clean TiN(100) surface, (1-ethyl-1,4-cyclohexadiene)(ethylbenzene)ruthenium adsorbed on a full inhibitor layer of ethanol (bound by EtOH → C2H5O* + ½ H2; 6.7 per nm²), slab cell with a surface area of 1.78 nm² / r2SCAN+rVV10 (remark: not checked against measurements; its electronic state is in doubt) / adsorption energy of the intact molecule, negative when bound: -0.63 eV
amorphous Si3N4 with 4.3 NH2 and 4.3 NH per nm², MoOF4 adsorbed on a full inhibitor layer of acetylacetone (enol) (bound by Hacac + NH2* → C5H7O2* + NH3; 3.4 per nm²), 1.16 nm² cell / r2SCAN+rVV10 (remark: not checked against measurements; one patch of a glass that a learned potential made; the slab has a lower form) / adsorption energy of the intact molecule, negative when bound: -1.31 eV
amorphous SiO2 with 4.1 OH per nm², SiHCl3 adsorbed, 1.45 nm² cell / optB88-vdW//r2SCAN+rVV10 (remark: not checked against measurements; one patch of a glass that a learned potential made; the slab has a lower form) / adsorption energy of the intact molecule, negative when bound: -0.82 eV
Ru (0001), bare, isopropoxodimethylaluminium adsorbed on a full inhibitor layer of aniline (bound by aniline → C6H6N* + ½ H2; 1.9 per nm²), less one molecule per cell,, slab cell with a surface area of 1.57 nm² / optB88-vdW//r2SCAN+rVV10 (remark: not checked against measurements) / adsorption energy of the intact molecule, negative when bound: -2.08 eV
amorphous Al$_2$O$_3$ with 7.2×10¹⁴ OH/cm², tetrakis(dimethylamido)hafnium adsorbed on a full inhibitor layer of butylphosphonic acid (bound by BuPO3H2 + OH* → PC4H10O3* + H2O; 5.4 per nm²), less one molecule per cell,, slab cell with a surface area of 1.11 nm² / rev-vdW-DF2//r2SCAN+rVV10 (remark: not checked against measurements; one patch of a glass that a learned potential made; the reference layer relaxed to a lower form; the slab has a lower form) / adsorption energy of the intact molecule, negative when bound: -0.79 eV
W (110), bare, MoCl5 adsorbed on a full inhibitor layer of pentanenitrile (bound by BuCN → C5H8N* + ½ H2; 2.7 per nm²), slab cell with a surface area of 1.48 nm² / optB88-vdW//r2SCAN+rVV10 (remark: not checked against measurements) / adsorption energy of the intact molecule, negative when bound: -1.75 eV